DFT results

- CuSeO4 in C2/c: r²SCAN+U depth of the other spin channel's band edge below the valence band maximum 0.51 eV, energy separation between the spin-up and spin-down conduction band minima 1.21 eV
- cubic K<sub>6</sub>CdBr<sub>8</sub> in Fm-3m, #225: r²SCAN+rVV10 density of states effective mass for electrons 0.51 m_e, electron effective density of states (Nc) at 300 K 9.1e+18 cm⁻³, splitting between the lowest and second-lowest conduction bands 1.80 eV, hole eff. mass 7.9 m_e, density-of-states mass m<sub>d</sub>* for holes 12 m_e, effective density of states for holes at T = 300 K 1.1e+21 cm⁻³
- rhombohedral LaScAs<sub>2</sub> in R-3m, #166: DFT-r2SCAN Drude plasma frequency 1.50 eV, root-mean-square Fermi velocity 4.98 ×10⁵ m/s, ρ·λ 110 ×10⁻¹⁶ Ω m², minimum unscreened plasma frequency 1.48 eV, maximum plasma frequency 1.55 eV, ρλ product along the best axis 105 ×10⁻¹⁶ Ω m²
- tetragonal ScRhAu<sub>2</sub> in P4/mmm, #123: DFT-r2SCAN 3d-projected local density of states at the Fermi level per eV per scandium atom 0.088, 4d-projected local density of states at the Fermi level per eV per rhodium atom 0.052, 5d-projected local density of states at the Fermi level per eV per gold atom 0.068